{"formula": "isolated Cl adatom on an unsupported InSe monolayer", "xc": "hybrid DFT (HSE06)", "remark": "not checked against measurements", "binding energy of the free neutral atom to the sheet (positive if bound) [eV]": 1.26}
{"formula": "gas-phase reaction Al(CH3CH(CH2)CH3)2Br → AlH(CH3CH(CH2)CH3)Br + CH3C(CH2)CH3", "xc": "rev-vdW-DF2//PBE0-D3(BJ)", "remark": "the same calculation in ωB97M-V missed its lab check", "molar reaction enthalpy at 298 K [kJ/mol]": 99.0}
{"formula": "gaseous Zn(allyl)", "case": "name: (allyl)zinc", "xc": "binary-encounter-Bethe (BEB) theory on Hartree-Fock orbitals with an ωB97M-V threshold", "remark": "not checked against measurements", "total cross section for ionization by electron impact at 50 eV [Å²]": 10.5, "total cross section for ionization by electron impact at 70 eV [Å²]": 11.0, "total cross section for ionization by electron impact at 100 eV [Å²]": 10.6, "total cross section for ionization by electron impact at 200 eV [Å²]": 8.49, "total cross section for ionization by electron impact at 500 eV [Å²]": 5.20, "total cross section for ionization by electron impact at 1000 eV [Å²]": 3.25}
{"formula": "B-Ta2O5", "sg": "C2/c", "case": "Si on the O site (Si_O), 4e Wyckoff site, 2 Ta neighbours, mean distance 1.91 Å", "xc": "DD-RSH-CAM", "remark": "not converged with the cell's size", "E(+/2+) - E_VBM [eV]": 4.92, "E_CBM - E(+/2+) [eV]": 0.73, "E(2-/+) - E_VBM [eV]": 5.18, "E_CBM - E(2-/+) [eV]": 0.48}